Within DFT (r2SCAN), the (010) surface of Ni5Si (Cmmm) (10.2 Å film) (remark: doubtful) is found to have a magnetic moment per atom of 0.31 μB per atom.

A (100)-oriented surface of Y₃InS (Cmcm, #63) (5.8 Å slab) was studied in hybrid DFT (HSE06), where its calculated E_gap equals 0.00 eV.